DFT results

## Ir1 Ru2 (021) (space group Cmcm, no. 63)
DFT-r2SCAN results
E_surf: 3.18 J m-2

## Ho2Tl3 (space group P4/m), (210) surface
DFT-r2SCAN results
E_surf: 0.82 J m-2

## Ba1 Bi1 Lu1 O6 Sr1 (11-1) (space group Pc, no. 7)
r2SCAN+rVV10 results
E_surf: 1.28 J m-2

## La5Si4 (space group P41212), (102) surface
DFT-r2SCAN results
E_surf: 0.96 J m-2

## Ga1 Sb1 Te1 Zn1 (01-18) (space group R3m, no. 160)
r2SCAN+rVV10 results
E_surf: 0.56 J m-2

## α-Zr2O(PO4)2 (space group C2/m), (20-1) surface
DFT-r2SCAN results
E_surf: 0.73 J m-2

## beta-NaAlO2 (100)
r2SCAN+rVV10 results
E_surf: 1.52 J m-2

## Ge1 La1 Se3 (100) (space group P21/c, no. 14)
DFT-r2SCAN results
E_surf: 0.37 J m-2

## Al27 As17 Bi1 Cu9 Se18 (010) (space group Pmm2, no. 25)
DFT-r2SCAN results
remark: may be polar
E_surf: 0.68 J m-2

## Bi2Si2O7 (space group P21/c), (011) surface
DFT-r2SCAN results
remark: perhaps lowered by a distortion
E_surf: 0.63 J m-2

## Hf1 Si1 W1 (11-21) (space group P-62m, no. 189)
DFT-r2SCAN results
E_surf: 2.41 J m-2

## Hg1 Zr1 (110) (space group P4/mmm, no. 123)
DFT-r2SCAN results
E_surf: 1.32 J m-2